Nb2VSi6 (C222) was studied in DFT (r2SCAN), where its bare intraband plasma frequency ħω_p equals 3.16 eV, its minimum principal-axis bare plasma energy ħω_p,min equals 2.77 eV, its lowest-energy plasmon equals 20.57 eV, its opaque-surface solar absorptance α_sol equals 50 %, its fraction of daylight transmitted by a 10-nm-thick film equals 17 % and its hyperbolic bandwidth equals 0.00 eV.
SrCuGaGe2 (I-4m2) was studied in DFT (r2SCAN), where its bare intraband plasma frequency ħω_p equals 3.30 eV, its minimum principal-axis bare plasma energy ħω_p,min equals 2.88 eV, its lowest-energy plasmon equals 13.93 eV, its opaque-surface solar absorptance α_sol equals 45 %, its fraction of daylight transmitted by a 10-nm-thick film equals 17 % and its hyperbolic bandwidth equals 0.00 eV.
La3TiSb5 (P63/mcm) was studied in r2SCAN+rVV10, where its bare intraband plasma frequency ħω_p equals 3.14 eV, its minimum principal-axis bare plasma energy ħω_p,min equals 2.01 eV, its lowest-energy plasmon equals 14.56 eV, its opaque-surface solar absorptance α_sol equals 50 %, its fraction of daylight transmitted by a 10-nm-thick film equals 26 % and its hyperbolic bandwidth equals 0.00 eV.
SrPdGa11 (C2/m) was studied in DFT (r2SCAN), where its bare intraband plasma frequency ħω_p equals 5.75 eV, its minimum principal-axis bare plasma energy ħω_p,min equals 5.01 eV, its lowest-energy plasmon equals 13.43 eV, its localised surface plasmon Q factor (−ε_1/ε_2) for 633 nm light equals 0.82, its opaque-surface solar absorptance α_sol equals 22 % and its fraction of daylight transmitted by a 10-nm-thick film equals 11 %.
Within DFT (r2SCAN), CaNiCuSi2 (I-4m2) is found to have a bare intraband plasma frequency ħω_p of 5.62 eV, a minimum principal-axis bare plasma energy ħω_p,min of 5.42 eV, a lowest-energy plasmon of 15.78 eV, a localised surface plasmon Q factor (−ε_1/ε_2) for 633 nm light of 0.39, an opaque-surface solar absorptance α_sol of 40 % and a fraction of daylight transmitted by a 10-nm-thick film of 48 %.
HfGaAl (Imma) was studied in DFT (r2SCAN), where its bare intraband plasma frequency ħω_p equals 2.41 eV, its minimum principal-axis bare plasma energy ħω_p,min equals 2.32 eV, its lowest-energy plasmon equals 17.01 eV, its opaque-surface solar absorptance α_sol equals 42 %, its fraction of daylight transmitted by a 10-nm-thick film equals 14 % and its hyperbolic bandwidth equals 0.00 eV.
Within DFT (r2SCAN), Ta3NbW (C2/m) is found to have a bare intraband plasma frequency ħω_p of 6.49 eV, a minimum principal-axis bare plasma energy ħω_p,min of 6.36 eV, a lowest-energy plasmon of 23.19 eV, a localised surface plasmon Q factor (−ε_1/ε_2) for 633 nm light of 0.01, an opaque-surface solar absorptance α_sol of 33 % and a fraction of daylight transmitted by a 10-nm-thick film of 27 %.
Ca3Ga2Al9 (Immm) was studied in DFT (r2SCAN), where its bare intraband plasma frequency ħω_p equals 4.80 eV, its minimum principal-axis bare plasma energy ħω_p,min equals 3.88 eV, its lowest-energy plasmon equals 13.57 eV, its localised surface plasmon Q factor (−ε_1/ε_2) for 633 nm light equals 0.16, its opaque-surface solar absorptance α_sol equals 31 % and its fraction of daylight transmitted by a 10-nm-thick film equals 13 %.
Zr3C2 (Fddd) was studied in DFT (r2SCAN), where its bare intraband plasma frequency ħω_p equals 2.68 eV, its minimum principal-axis bare plasma energy ħω_p,min equals 2.27 eV, its lowest-energy plasmon equals 16.60 eV, its opaque-surface solar absorptance α_sol equals 51 %, its fraction of daylight transmitted by a 10-nm-thick film equals 35 % and its hyperbolic bandwidth equals 0.00 eV.
Within DFT (r2SCAN), ScRh3B4 (P63/m) is found to have a bare intraband plasma frequency ħω_p of 1.89 eV, a minimum principal-axis bare plasma energy ħω_p,min of 1.43 eV, a lowest-energy plasmon of 11.28 eV, an opaque-surface solar absorptance α_sol of 48 %, a fraction of daylight transmitted by a 10-nm-thick film of 19 % and a hyperbolic bandwidth of 0.00 eV.
La3Ga2Al (P4/mmm) was studied in DFT (r2SCAN), where its bare intraband plasma frequency ħω_p equals 3.40 eV, its minimum principal-axis bare plasma energy ħω_p,min equals 3.14 eV, its lowest-energy plasmon equals 12.37 eV, its threshold photon energy ħω_ib for interband absorption equals 0.39 eV, its localised surface plasmon Q factor (−ε_1/ε_2) for 633 nm light equals 0.14 and its opaque-surface solar absorptance α_sol equals 37 %.
Nb2AuC (R3m) was studied in DFT (r2SCAN), where its bare intraband plasma frequency ħω_p equals 4.82 eV, its minimum principal-axis bare plasma energy ħω_p,min equals 4.44 eV, its lowest-energy plasmon equals 16.53 eV, its localised surface plasmon Q factor (−ε_1/ε_2) for 633 nm light equals 0.01, its opaque-surface solar absorptance α_sol equals 43 % and its fraction of daylight transmitted by a 10-nm-thick film equals 25 %.